Relaxed structures from a DFT study of Sb on Si's site near the interface of Si4O5N2 on Si(001)

They can include metastable forms and reference structures, such as a clean host or a free molecule. Learned potentials proposed many of the starting structures, and made any amorphous part.

A periodic cell (H6N22O54SbSi153, charge -1), relaxed in r2SCAN:
236
Lattice="11.5491 0 0 0 11.5491 0 -0.5436 -0.5228 28.8671" pbc="T T T"
O 10.887 7.48 0.18
O 3.311 11.334 0.327
O 0.429 11.365 0.272
Si 10.339 11.472 0.51
O 5.133 6.036 0.591
Si 4.953 11.269 0.629
Si 2.104 3.581 0.711
Si 4.574 7.551 0.667
Si 5.138 3.296 0.784
Si 8.467 3.726 1.034
O 9.772 4.777 1.022
Si 2.28 7.612 1.048
Si 9.467 7.658 1.055
Si 1.856 11.381 1.127
Si 9.562 1.741 1.85
O 5.587 8.089 1.825
Si 5.498 5.225 2.014
Si 9.546 9.731 2.004
Si 5.5 1.481 2.118
Si 1.839 5.559 2.083
Si 1.853 1.837 2.278
Si 9.578 5.798 2.337
Si 5.557 9.676 2.29
Si 1.824 9.457 2.394
Si 7.591 1.66 3.275
Si 7.477 5.525 3.304
Si 11.354 1.875 3.423
Si 7.618 9.655 3.435
Si 3.705 5.591 3.53
Si 11.349 9.513 3.538
Si 3.727 1.725 3.641
Si -0.025 5.658 3.563
Si 3.707 9.579 3.743
Si 7.524 3.618 4.697
Si 7.532 7.558 4.683
Si 11.38 -0.057 4.819
Si 7.569 -0.078 4.867
Si 3.728 3.699 4.918
Si 11.399 3.722 4.881
Si 3.732 7.535 4.898
Si 11.404 7.59 4.895
Si 3.668 11.454 5.068
Si 9.484 -0.101 6.212
Si 1.775 3.695 6.245
Si 5.683 3.685 6.205
Si 9.42 3.711 6.16
Si 1.787 7.584 6.237
Si 5.685 7.567 6.186
Si 9.417 7.555 6.153
Si 1.693 -0.096 6.274
Si 5.664 11.418 6.263
Si 5.667 5.634 7.548
Si 9.434 5.64 7.539
Si 9.46 9.491 7.529
Si 1.752 1.8 7.627
Si 5.645 1.783 7.596
Si 9.468 1.806 7.575
Si 1.766 5.644 7.584
Si 1.744 9.51 7.579
Si 5.634 9.475 7.577
Si 3.705 1.768 8.932
Si 7.552 1.77 8.948
Si 3.719 5.644 8.919
Si 7.549 5.641 8.948
Si 11.369 5.64 8.925
Si 3.676 9.508 8.905
Si 7.556 9.499 8.926
Si 11.374 9.496 8.92
Si -0.168 1.79 8.96
Si 3.682 -0.151 10.299
Si -0.162 -0.148 10.319
Si 7.538 -0.148 10.327
Si -0.161 3.705 10.295
Si 3.7 3.691 10.267
Si 7.534 3.693 10.275
Si -0.159 7.592 10.278
Si 3.673 7.6 10.268
Si 7.545 7.588 10.287
Si 1.783 3.665 11.637
Si 5.613 3.694 11.631
Si 9.448 3.651 11.616
Si 9.476 7.611 11.632
Si 5.597 7.664 11.616
Si 1.777 -0.161 11.691
Si 5.583 -0.151 11.673
Si 9.468 -0.146 11.688
Si 1.758 7.561 11.661
Si 9.489 5.617 12.842
Si 5.549 5.699 12.851
Si 5.576 1.768 13.018
Si 1.763 5.589 12.967
Si 1.754 1.762 13.062
Si 9.449 1.769 13.056
Si 1.811 9.467 13.079
Si 5.626 9.528 13.114
Si 9.457 9.499 13.076
Si 7.525 5.775 14.045
Si -0.209 5.434 14.248
Si 3.704 5.67 14.308
Si -0.18 1.711 14.438
Si 7.488 1.729 14.384
Si 3.686 1.815 14.433
Si -0.145 9.42 14.399
Si 3.719 9.46 14.524
Si 7.565 9.626 14.517
Si 7.332 3.86 15.288
Si -0.125 7.36 15.523
Si 7.531 7.548 15.591
Si 3.616 3.804 15.746
Si -0.187 -0.236 15.806
Si 3.741 -0.099 15.809
Si -0.265 3.609 15.835
Si 3.737 7.472 15.866
Si 7.621 -0.014 16.057
Si 9.066 3.85 16.752
Si 5.624 4.444 16.798
Si 9.486 7.072 16.769
Si 5.777 6.797 16.943
Si 1.689 6.858 16.908
Si 1.75 0.194 17.003
H 1.734 1.693 17.01
Si 1.703 4.362 17.056
Si 5.578 -0.047 17.31
N 9.283 5.419 17.414
Si 9.673 -0.048 17.473
O 8.301 2.752 17.786
O 1.375 7.803 18.219
O 5.358 10.105 18.211
O 6.04 3.952 18.348
N 5.641 1.34 18.427
N 9.76 7.626 18.406
O 10.231 1.093 18.545
O 1.974 3.713 18.549
O 6.263 6.974 18.506
O 9.45 10.223 18.45
Si 6.894 2.594 18.606
Si 9.684 6.003 18.949
Si 1.834 -0.056 19.328
Si 9.365 8.925 19.408
O 11.11 5.438 19.474
N 3.547 -0.113 19.606
O 3.409 8.653 19.561
Si 4.417 9.931 19.551
Si 1.799 8.355 19.667
Si 4.525 1.313 19.787
N 1.033 1.481 19.941
Si 7.115 7.059 19.886
Si 10.859 1.302 20.046
Si 1.906 3.036 20.026
N 7.78 8.661 20.01
N 1.162 9.976 19.97
O 7.388 2.312 20.112
N 8.463 5.927 20.12
N 3.47 2.521 20.562
O 1.334 7.1 20.677
O 10.36 9.003 20.737
O 7.546 -0.307 20.802
Si 0.421 5.697 20.835
O 5.398 9.701 20.815
O 10.627 -0.026 20.937
O 10.118 2.481 20.884
H 6.12 6.833 20.934
O 1.3 4.285 20.972
Si 7.003 9.739 21.071
Si -0.091 10.152 21.134
Si 7.029 1.176 21.235
N 5.349 1.147 21.339
Si 8.985 5.65 21.731
N 10.717 5.868 22.043
H 2.878 0.522 22.069
Si 3.861 1.608 22.067
Si 9.22 2.677 22.247
O 8.582 4.156 22.196
O 7.972 1.647 22.457
O 8.073 6.702 22.558
O 7.306 9.274 22.605
O 0.641 10.215 22.58
Si 7.215 7.824 23.332
O 5.627 7.439 23.376
O 10.141 2.497 23.543
O 3.93 2.042 23.635
Si 10.912 6.157 23.742
H 1.014 4.555 23.871
O 10.762 7.741 24.095
Si 1.021 10.825 24.06
O 2.485 -0.065 24.33
O -0.038 0.445 24.321
N 0.794 5.432 24.329
O 3.211 8.106 24.333
H 7.052 4.402 24.388
O 9.587 5.534 24.474
Si 4.691 7.54 24.697
Si 10.569 1.633 24.842
Si 3.557 1.025 24.898
N 7.819 7.768 24.933
N 0.868 9.484 25.094
N 7.08 4.978 25.218
Si 10.881 8.797 25.331
O 4.873 0.208 25.366
O 4.576 6.07 25.403
Si 8.353 6.113 25.362
O 9.767 9.959 25.395
Si 2.167 8.488 25.539
O 9.291 0.965 25.615
O -0.185 2.638 25.809
N 5.364 8.653 25.821
Si 1.254 5.533 25.997
Si 7.048 8.861 26.045
N 7.276 10.582 26.015
O 3.025 1.931 26.124
Si 5.692 5.177 26.203
O 1.754 7.066 26.184
Si 8.909 11.061 26.245
O 2.389 4.454 26.393
Si 5.889 -0.098 26.615
O 10.849 8.033 26.743
O 2.925 9.358 26.66
N 5.019 3.704 26.766
Si 3.328 3.289 27.003
N 8.854 6.208 26.987
N -0.079 5.349 27.054
O 6.394 1.306 27.208
Si 4.426 9.106 27.179
Sb 10.517 3.535 27.368
O 6.28 6.044 27.46
Si 10.44 6.64 27.46
O 7.422 8.408 27.565
O 9.237 11.039 27.837
Si 6.014 2.754 27.851
N 5.076 10.544 27.869
Si 7.6 6.83 28.001
O 4.363 7.886 28.215
O 7.463 3.346 28.286
O 0.369 2.817 28.512
H 1.222 7.295 28.55
N 3.078 2.99 28.706

A periodic cell (H6N22O54SbSi153, net moment 1 μB), relaxed in r2SCAN:
236
Lattice="11.5491 0 0 0 11.5491 0 -0.5436 -0.5228 28.8671" pbc="T T T"
O 10.89 7.458 0.18
O 3.299 11.347 0.323
O 0.403 11.396 0.295
Si 10.314 11.457 0.495
O 5.128 6.036 0.589
Si 4.942 11.266 0.616
Si 2.094 3.589 0.702
Si 4.572 7.555 0.657
Si 5.12 3.292 0.781
Si 8.64 3.655 0.947
O 9.834 4.768 1.036
Si 2.278 7.618 1.034
Si 9.465 7.645 1.039
Si 1.848 11.391 1.128
O 5.576 8.086 1.827
Si 9.514 1.688 1.917
Si 5.49 5.229 2.01
Si 9.553 9.714 2.01
Si 5.47 1.478 2.12
Si 1.836 5.567 2.074
Si 1.844 1.848 2.274
Si 5.542 9.677 2.281
Si 9.573 5.8 2.354
Si 1.822 9.459 2.383
Si 7.543 1.655 3.32
Si 7.468 5.556 3.349
Si 11.358 1.889 3.444
Si 7.608 9.665 3.42
Si 3.702 5.582 3.529
Si 11.357 9.51 3.54
Si -0.021 5.664 3.571
Si 3.707 1.73 3.652
Si 3.699 9.581 3.74
Si 7.518 3.631 4.725
Si 7.533 7.583 4.686
Si 11.37 -0.062 4.822
Si 3.72 3.699 4.927
Si 11.394 3.735 4.895
Si 3.731 7.535 4.889
Si 11.406 7.593 4.903
Si 7.552 11.455 4.886
Si 3.654 11.452 5.069
Si 9.477 -0.099 6.218
Si 5.668 3.681 6.218
Si 9.42 3.711 6.178
Si 1.79 7.581 6.239
Si 5.677 7.561 6.186
Si 9.419 7.553 6.158
Si 1.684 -0.094 6.278
Si 1.77 3.698 6.256
Si 5.644 11.416 6.274
Si 9.452 9.491 7.536
Si 1.745 1.799 7.633
Si 5.638 1.78 7.607
Si 9.463 1.804 7.586
Si 1.762 5.647 7.593
Si 5.664 5.634 7.556
Si 9.429 5.642 7.55
Si 1.74 9.509 7.579
Si 5.631 9.47 7.581
Si 3.697 1.767 8.939
Si 3.715 5.642 8.925
Si 11.366 5.641 8.933
Si 3.671 9.504 8.906
Si 7.55 9.498 8.933
Si 11.371 9.493 8.921
Si 7.547 1.768 8.956
Si 11.377 1.788 8.968
Si 7.544 5.641 8.957
Si -0.165 -0.152 10.322
Si 3.68 -0.155 10.302
Si 7.534 -0.15 10.334
Si -0.166 3.705 10.301
Si 3.696 3.689 10.272
Si 7.53 3.692 10.281
Si -0.164 7.592 10.283
Si 3.669 7.598 10.272
Si 7.541 7.588 10.293
Si 9.444 3.65 11.62
Si 1.779 3.664 11.641
Si 5.609 3.692 11.635
Si 9.472 7.61 11.638
Si 5.593 7.664 11.621
Si 1.775 -0.166 11.692
Si 5.579 -0.152 11.677
Si 9.466 -0.149 11.691
Si 1.754 7.559 11.665
Si 9.485 5.616 12.845
Si 5.545 5.698 12.853
Si 5.574 1.767 13.021
Si 1.759 5.587 12.97
Si 1.753 1.759 13.063
Si 9.448 1.767 13.058
Si 1.809 9.465 13.082
Si 5.623 9.527 13.118
Si 9.454 9.499 13.08
Si 7.521 5.775 14.047
Si -0.213 5.432 14.249
Si 3.7 5.669 14.309
Si -0.182 1.708 14.439
Si 7.486 1.727 14.385
Si 3.684 1.814 14.434
Si -0.147 9.419 14.4
Si 3.717 9.459 14.527
Si 7.562 9.626 14.52
Si 7.33 3.859 15.288
Si -0.127 7.359 15.521
Si 7.528 7.548 15.592
Si 3.614 3.803 15.747
Si -0.187 -0.237 15.807
Si 3.741 -0.1 15.81
Si -0.266 3.607 15.835
Si 3.735 7.471 15.867
Si 7.62 -0.013 16.058
Si 9.065 3.849 16.751
Si 5.622 4.444 16.799
Si 9.484 7.072 16.767
Si 5.774 6.797 16.944
Si 1.687 6.857 16.907
Si 1.75 0.196 17.002
H 1.733 1.694 17.004
Si 1.701 4.362 17.056
Si 5.578 -0.046 17.312
N 9.282 5.419 17.41
Si 9.673 -0.048 17.473
O 8.301 2.75 17.784
O 1.373 7.803 18.215
O 5.359 10.105 18.21
O 6.04 3.953 18.347
N 5.642 1.341 18.428
N 9.76 7.625 18.403
O 9.448 10.223 18.448
O 10.233 1.091 18.544
O 1.972 3.713 18.548
O 6.26 6.974 18.507
Si 6.895 2.595 18.607
Si 9.685 6.002 18.945
Si 1.837 -0.055 19.326
Si 9.366 8.924 19.405
O 11.11 5.437 19.47
Si 4.418 9.931 19.549
N 3.549 -0.113 19.606
O 3.411 8.653 19.557
Si 1.801 8.356 19.662
Si 4.526 1.314 19.787
N 1.036 1.481 19.939
Si 7.115 7.059 19.883
Si 10.862 1.301 20.045
Si 1.907 3.036 20.025
N 7.781 8.66 20.008
N 1.164 9.976 19.964
O 7.388 2.315 20.113
N 8.464 5.927 20.117
N 3.471 2.522 20.561
O 1.335 7.101 20.674
O 10.361 9.003 20.734
O 7.547 -0.306 20.801
Si 0.425 5.698 20.827
O 5.398 9.7 20.814
O 10.632 -0.026 20.94
O 10.119 2.481 20.879
H 6.124 6.833 20.936
O 1.303 4.287 20.972
Si 7.004 9.74 21.066
Si -0.088 10.15 21.127
Si 7.028 1.176 21.234
N 5.349 1.147 21.341
Si 8.989 5.648 21.724
N 10.72 5.869 22.038
H 2.876 0.526 22.072
Si 3.86 1.611 22.064
Si 9.218 2.676 22.239
O 8.584 4.157 22.196
O 7.973 1.646 22.457
O 8.082 6.696 22.564
O 7.308 9.273 22.602
O 0.65 10.205 22.573
Si 7.22 7.823 23.322
O 5.633 7.433 23.374
O 10.142 2.498 23.536
O 3.927 2.048 23.634
Si 10.918 6.158 23.733
H 1.086 4.606 23.824
Si 1.028 10.818 24.048
O 10.758 7.738 24.102
O 2.488 -0.068 24.335
O -0.039 0.433 24.307
N 0.808 5.445 24.319
O 3.216 8.105 24.331
H 7.053 4.409 24.381
O 9.603 5.527 24.482
Si 4.696 7.539 24.689
Si 10.579 1.626 24.82
Si 3.556 1.029 24.891
N 7.823 7.767 24.929
N 0.871 9.483 25.092
N 7.089 4.973 25.22
Si 10.886 8.797 25.331
O 4.878 0.223 25.368
O 4.583 6.071 25.406
Si 8.362 6.114 25.351
O 9.771 9.959 25.402
Si 2.173 8.493 25.536
O 9.303 0.972 25.617
O -0.156 2.626 25.785
N 5.37 8.655 25.815
Si 1.271 5.544 25.981
Si 7.053 8.863 26.034
N 7.278 10.586 26.009
O 3.03 1.932 26.126
Si 5.7 5.179 26.198
O 1.768 7.072 26.194
Si 8.91 11.067 26.231
O 2.398 4.461 26.39
Si 5.892 -0.095 26.61
O 2.931 9.364 26.658
N 5.027 3.705 26.774
O 10.853 8.04 26.752
Si 3.33 3.292 26.994
N -0.067 5.355 27.034
N 8.86 6.208 26.982
O 6.407 1.304 27.223
Si 4.431 9.108 27.169
Sb 10.546 3.542 27.311
O 6.286 6.035 27.466
Si 10.446 6.639 27.452
O 7.425 8.412 27.558
O 9.219 -0.496 27.835
Si 6.004 2.747 27.853
N 5.077 10.547 27.866
Si 7.603 6.835 27.985
O 4.374 7.891 28.212
O 7.461 3.341 28.311
O 0.362 2.821 28.503
H 1.216 7.296 28.538
N 3.074 2.995 28.704

A periodic cell (H6N22O54SbSi153, net moment 1 μB), relaxed in r2SCAN:
236
Lattice="11.5491 0 0 0 11.5491 0 -0.5436 -0.5228 28.8671" pbc="T T T"
O 10.927 7.381 0.22
O 10.666 4.465 0.257
O 3.303 11.354 0.349
O 0.381 11.382 0.357
Si 10.287 11.476 0.519
Si 2.108 3.53 0.566
O 5.157 6.052 0.62
Si 4.951 11.291 0.621
Si 4.579 7.564 0.658
Si 5.175 3.319 0.826
Si 9.271 3.933 0.819
Si 9.474 7.479 1.034
Si 2.266 7.597 1.001
Si 1.844 11.383 1.143
Si 9.515 1.807 1.906
O 5.536 8.104 1.867
Si 1.721 5.522 1.981
Si 9.526 9.617 1.988
Si 5.424 5.263 2.071
Si 5.468 1.495 2.152
Si 1.816 1.865 2.254
Si 5.516 9.695 2.307
Si 9.267 5.635 2.404
Si 1.805 9.427 2.379
Si 7.544 1.735 3.317
Si 11.339 1.87 3.445
Si 11.368 5.591 3.448
Si 7.591 9.687 3.421
Si 3.568 5.571 3.491
Si 7.279 5.672 3.527
Si 11.325 9.483 3.522
Si 3.673 1.743 3.641
Si 3.661 9.583 3.75
Si 7.46 3.676 4.776
Si 11.338 7.526 4.835
Si 7.441 7.673 4.776
Si 11.351 11.461 4.813
Si 7.547 -0.047 4.864
Si 3.669 3.71 4.924
Si 11.356 3.73 4.88
Si 3.664 7.522 4.879
Si 3.62 -0.087 5.066
Si 9.457 -0.093 6.213
Si 5.606 3.686 6.24
Si 9.393 3.716 6.18
Si 1.714 7.556 6.205
Si 5.584 7.586 6.226
Si 9.383 7.555 6.154
Si 1.651 -0.101 6.276
Si 5.623 -0.114 6.253
Si 1.724 3.696 6.251
Si 9.426 9.493 7.53
Si 1.707 1.795 7.629
Si 5.596 1.78 7.614
Si 9.438 1.806 7.585
Si 1.726 5.642 7.588
Si 5.619 5.642 7.57
Si 9.402 5.645 7.551
Si 1.696 9.489 7.558
Si 5.578 9.502 7.591
Si 3.657 1.758 8.941
Si 7.517 1.764 8.949
Si 3.675 5.642 8.931
Si 11.337 5.641 8.934
Si 3.621 9.507 8.906
Si 7.517 9.496 8.922
Si 11.34 9.493 8.918
Si 11.347 1.786 8.97
Si 7.515 5.64 8.953
Si -0.186 -0.155 10.322
Si 3.642 -0.158 10.306
Si 7.51 -0.155 10.326
Si -0.186 3.703 10.3
Si 3.668 3.684 10.271
Si 7.509 3.688 10.273
Si -0.185 7.591 10.281
Si 3.644 7.598 10.271
Si 7.518 7.586 10.286
Si 9.423 3.644 11.616
Si 1.758 3.658 11.643
Si 5.59 3.685 11.626
Si 9.451 7.606 11.633
Si 5.574 7.658 11.616
Si 1.747 -0.171 11.702
Si 5.557 -0.163 11.67
Si 9.443 -0.157 11.686
Si 1.733 7.558 11.666
Si 9.47 5.61 12.839
Si 5.533 5.689 12.845
Si 5.564 1.759 13.012
Si 1.747 5.583 12.967
Si 1.739 1.754 13.065
Si 9.434 1.759 13.051
Si 1.796 9.458 13.086
Si 5.612 9.518 13.114
Si 9.441 9.49 13.077
Si 7.509 5.767 14.045
Si -0.225 5.421 14.244
Si 3.694 5.66 14.304
Si -0.195 1.696 14.437
Si 7.477 1.716 14.382
Si 3.678 1.803 14.428
Si -0.16 9.406 14.401
Si 3.71 9.447 14.526
Si 7.553 9.614 14.52
Si 7.329 3.849 15.285
Si -0.129 7.344 15.518
Si 7.53 7.537 15.595
Si 3.617 3.792 15.738
Si -0.185 -0.249 15.805
Si 3.747 -0.11 15.803
Si -0.268 3.595 15.83
Si 3.743 7.457 15.864
Si 7.626 -0.026 16.055
Si 9.067 3.835 16.752
Si 5.625 4.434 16.798
Si 9.489 7.054 16.773
Si 1.694 6.835 16.893
Si 1.757 0.19 16.991
H 1.732 1.687 16.979
Si 5.784 6.786 16.957
Si 1.706 4.341 17.052
Si 5.587 -0.059 17.307
N 9.29 5.401 17.414
Si 9.685 -0.07 17.48
O 8.306 2.728 17.773
O 1.394 7.782 18.198
O 5.378 10.087 18.194
O 6.047 3.936 18.339
N 5.652 1.324 18.421
N 9.782 7.605 18.401
O 9.461 10.193 18.439
O 1.991 3.688 18.536
O 6.287 6.955 18.514
O 10.247 1.055 18.558
Si 6.901 2.578 18.604
Si 9.708 5.983 18.951
Si 1.858 -0.075 19.312
Si 9.395 8.902 19.411
O 11.136 5.421 19.467
O 3.443 8.626 19.537
Si 4.443 9.909 19.541
N 3.569 -0.137 19.594
Si 1.833 8.333 19.643
Si 4.541 1.291 19.788
N 1.059 1.458 19.927
Si 7.144 7.043 19.896
N 1.189 9.95 19.922
Si 1.927 3.013 20.019
N 7.81 8.644 20.012
Si 10.887 1.263 20.059
O 7.392 2.307 20.108
N 8.495 5.915 20.127
N 3.49 2.5 20.557
O 1.373 7.079 20.654
O 10.402 8.976 20.728
O 7.571 -0.313 20.787
Si 0.457 5.682 20.825
O 5.428 9.683 20.802
O 10.124 2.445 20.862
H 6.149 6.816 20.944
O 10.698 -0.062 20.969
O 1.327 4.265 20.959
Si 7.033 9.732 21.065
Si -0.026 10.105 21.127
Si 7.044 1.165 21.232
N 5.364 1.119 21.337
Si 9.032 5.642 21.738
N 10.766 5.865 22.043
H 2.889 0.513 22.075
Si 3.881 1.592 22.069
Si 9.24 2.66 22.234
O 8.62 4.147 22.187
O 7.982 1.643 22.452
O 0.789 10.085 22.534
O 8.126 6.703 22.56
O 7.345 9.276 22.601
Si 7.27 7.827 23.331
O 5.685 7.438 23.387
O 10.18 2.475 23.505
O 3.969 2.025 23.636
Si 10.984 6.138 23.745
H 1.07 4.522 23.879
Si 1.097 10.76 24.01
O -0.049 0.314 24.103
O 10.827 7.711 24.149
N 0.88 5.42 24.312
O 3.288 8.121 24.346
O 2.529 -0.074 24.367
H 7.13 4.372 24.42
O 9.647 5.512 24.457
Si 10.724 1.572 24.733
Si 4.763 7.544 24.712
Si 3.611 1.024 24.913
N 7.88 7.776 24.932
N 0.93 9.466 25.108
N 7.146 4.985 25.223
Si 8.428 6.112 25.346
O 4.956 0.255 25.406
O 4.648 6.076 25.425
Si 10.958 8.76 25.389
O 9.826 9.903 25.479
O 9.455 0.937 25.584
O 0.145 2.501 25.586
Si 2.24 8.486 25.55
N 5.439 8.667 25.836
Si 1.354 5.524 25.98
Si 7.126 8.89 26.039
N 7.342 10.621 26.029
Si 8.99 -0.471 26.236
O 3.131 1.94 26.151
Si 5.77 5.185 26.216
O 1.85 7.057 26.189
O 2.519 4.476 26.396
Si 5.973 -0.042 26.654
O 2.991 9.364 26.676
N 5.139 3.717 26.85
O 10.951 7.993 26.808
Si 3.432 3.296 27.013
N 0.024 5.311 27.027
N 8.931 6.207 26.971
Sb 10.666 3.436 27.15
Si 4.496 9.128 27.181
O 6.502 1.342 27.317
O 6.342 6.072 27.467
Si 10.525 6.569 27.48
O 7.512 8.435 27.56
O 9.246 -0.445 27.852
N 5.122 10.579 27.89
Si 6.145 2.801 27.97
Si 7.676 6.849 27.962
O 0.623 2.657 28.185
O 4.429 7.924 28.247
O 7.557 3.426 28.506
H 1.226 7.356 28.512
N 3.166 3 28.73

A periodic cell (H6N22O54SbSi153, charge +1), relaxed in r2SCAN:
236
Lattice="11.5491 0 0 0 11.5491 0 -0.5436 -0.5228 28.8671" pbc="T T T"
Si 9.377 3.679 0.237
O 10.857 7.471 0.165
O 0.406 11.51 0.225
O 3.294 11.387 0.289
Si 10.316 0.057 0.481
O 5.117 6.033 0.607
Si 4.936 11.26 0.588
Si 2.19 3.644 0.686
Si 4.559 7.552 0.657
Si 5.2 3.314 0.756
Si 9.45 7.915 0.914
O 9.506 5.09 0.993
Si 2.259 7.636 1.019
Si 1.839 11.418 1.077
Si 9.57 1.897 1.814
O 5.551 8.094 1.83
Si 5.458 5.226 2.034
Si 9.554 9.93 1.956
Si 5.483 1.487 2.075
Si 1.804 5.588 2.072
Si 1.828 1.874 2.221
Si 5.519 9.69 2.269
O 9.397 7.205 2.366
Si 1.795 9.492 2.35
Si 9.443 5.587 2.574
Si 7.555 1.759 3.249
Si 11.368 1.918 3.427
Si 7.601 9.709 3.376
Si 7.325 5.525 3.506
Si 3.673 5.579 3.538
Si 11.324 9.512 3.491
Si 3.713 1.771 3.603
Si -0.031 5.524 3.596
Si 3.672 9.603 3.716
Si 7.497 7.622 4.687
Si 11.366 -0.069 4.787
Si 7.571 -0.034 4.819
Si 7.467 3.607 4.813
Si 11.37 7.556 4.832
Si 3.706 3.698 4.939
Si 3.696 7.558 4.876
Si 3.636 -0.063 5.028
Si 11.423 3.674 4.973
Si 9.403 7.552 6.133
Si 5.644 -0.086 6.222
Si 9.473 -0.077 6.19
Si 9.413 3.704 6.206
Si 1.743 7.577 6.205
Si 5.647 7.587 6.179
Si 1.676 -0.076 6.257
Si 1.789 3.675 6.311
Si 5.624 3.665 6.276
Si 1.722 9.512 7.548
Si 9.444 9.5 7.506
Si 5.612 1.766 7.639
Si 9.456 1.797 7.601
Si 1.753 5.659 7.594
Si 5.647 5.656 7.56
Si 9.421 5.655 7.55
Si 5.617 9.51 7.55
Si 1.746 1.778 7.666
Si 3.703 5.657 8.932
Si 11.358 5.65 8.935
Si 3.658 9.522 8.885
Si 7.54 9.513 8.91
Si 11.36 9.507 8.905
Si 3.686 1.751 8.977
Si 7.536 1.768 8.967
Si 11.369 1.788 8.984
Si 7.534 5.652 8.956
Si -0.171 -0.153 10.331
Si 3.668 -0.167 10.324
Si 7.528 -0.151 10.338
Si -0.171 3.713 10.305
Si 3.689 3.698 10.278
Si 7.524 3.701 10.283
Si -0.169 7.608 10.278
Si 3.667 7.62 10.267
Si 7.535 7.606 10.285
Si 1.774 3.674 11.648
Si 5.604 3.701 11.64
Si 9.439 3.66 11.624
Si 9.467 7.626 11.634
Si 5.59 7.679 11.621
Si 1.765 -0.164 11.709
Si 5.576 -0.154 11.688
Si 9.46 -0.145 11.698
Si 1.751 7.579 11.665
Si 9.483 5.631 12.846
Si 5.543 5.71 12.855
Si 5.572 1.772 13.027
Si 1.76 5.603 12.971
Si 1.752 1.768 13.07
Si 9.447 1.775 13.063
Si 1.805 9.474 13.101
Si 5.625 9.533 13.133
Si 9.455 9.506 13.091
Si 7.52 5.787 14.05
Si -0.211 5.45 14.251
Si 3.7 5.681 14.316
Si -0.179 1.719 14.447
Si 7.487 1.735 14.392
Si 3.683 1.822 14.444
Si -0.15 9.433 14.42
Si 3.719 9.468 14.542
Si 7.565 9.634 14.533
Si 7.333 3.868 15.292
Si -0.122 7.37 15.534
Si 7.53 7.556 15.6
Si -0.181 -0.218 15.828
Si 3.748 -0.089 15.825
Si -0.257 3.622 15.836
Si 3.622 3.814 15.756
Si 3.738 7.479 15.88
Si 7.633 -0.003 16.07
Si 9.075 3.86 16.75
Si 5.634 4.447 16.815
Si 9.488 7.082 16.773
Si 1.69 6.871 16.926
Si 1.759 0.197 17.027
H 1.743 1.696 17.037
Si 5.779 6.802 16.954
Si 1.709 4.372 17.069
Si 5.593 -0.037 17.321
N 9.291 5.428 17.412
Si 9.686 -0.021 17.504
O 8.318 2.759 17.784
O 1.377 7.825 18.232
O 5.373 10.112 18.215
N 5.671 1.345 18.444
O 6.06 3.954 18.361
N 9.767 7.633 18.411
O 6.272 6.982 18.514
O 9.47 10.238 18.468
O 10.236 1.121 18.583
Si 6.922 2.6 18.623
O 1.981 3.712 18.556
Si 9.699 6.007 18.947
Si 1.855 -0.05 19.356
Si 9.38 8.932 19.415
O 11.127 5.441 19.468
N 3.571 -0.102 19.621
O 3.424 8.662 19.566
Si 4.434 9.938 19.555
Si 1.816 8.366 19.681
Si 4.555 1.321 19.798
Si 7.13 7.063 19.888
N 1.054 1.484 19.968
Si 1.926 3.039 20.035
N 7.796 8.664 20.02
N 1.187 9.984 20.017
Si 10.88 1.314 20.081
O 7.436 2.315 20.126
N 8.477 5.921 20.12
N 3.492 2.527 20.572
O 1.353 7.103 20.686
O 10.374 9.003 20.748
O 7.573 -0.302 20.833
Si 0.444 5.7 20.822
O 5.414 9.711 20.822
O 10.627 -0.023 20.948
H 6.141 6.835 20.942
O 10.184 2.486 20.975
O 1.324 4.293 20.98
Si 7.018 9.745 21.076
Si -0.091 10.159 21.151
Si 7.07 1.189 21.257
N 5.386 1.173 21.357
Si 9.003 5.638 21.721
N 10.736 5.862 22.034
H 2.924 0.513 22.084
Si 3.887 1.617 22.067
O 8.613 4.156 22.236
Si 9.266 2.684 22.32
O 8.021 1.645 22.49
O 8.091 6.68 22.565
O 7.308 9.262 22.612
O 0.591 10.255 22.627
Si 7.217 7.804 23.308
O 5.626 7.414 23.362
O 3.926 2.055 23.643
O 10.157 2.549 23.667
Si 10.923 6.177 23.716
H 1.114 4.648 23.823
O 10.759 7.768 24.041
Si 0.991 10.841 24.099
O 2.467 -0.067 24.345
H 7.036 4.433 24.311
N 0.8 5.457 24.345
O 3.188 8.083 24.329
O -0.04 0.472 24.452
O 9.63 5.55 24.493
Si 4.675 7.519 24.664
Si 3.548 1.021 24.876
Si 10.532 1.642 24.948
N 7.823 7.749 24.918
N 0.85 9.48 25.123
N 7.083 4.971 25.166
Si 8.362 6.094 25.334
Si 10.867 8.775 25.313
O 4.863 0.212 25.361
O 4.561 6.045 25.379
O 9.762 9.944 25.445
Si 2.158 8.488 25.538
O 9.222 0.97 25.639
N 5.351 8.627 25.794
O -0.237 2.556 26.047
Si 1.28 5.547 25.991
Si 7.035 8.841 25.999
N 7.252 10.562 25.989
O 3.019 1.925 26.119
Si 5.705 5.171 26.15
O 1.768 7.067 26.224
Si 8.87 11.052 26.235
O 2.386 4.435 26.402
Si 5.873 -0.125 26.595
N 5.064 3.678 26.724
O 10.831 7.924 26.681
O 2.925 9.354 26.658
Si 3.382 3.283 26.95
N 8.826 6.14 26.981
N -0.031 5.309 27.113
O 6.383 1.261 27.238
Si 4.426 9.079 27.154
O 6.263 6.006 27.445
Si 10.401 6.569 27.448
O 7.407 8.391 27.52
O 9.168 -0.456 27.839
Si 6.079 2.747 27.8
Sb -0.371 3.425 27.78
N 5.072 10.516 27.851
Si 7.576 6.817 27.962
O 7.595 3.302 28.077
O 4.365 7.864 28.201
H 1.19 7.293 28.525
N 3.138 3 28.663
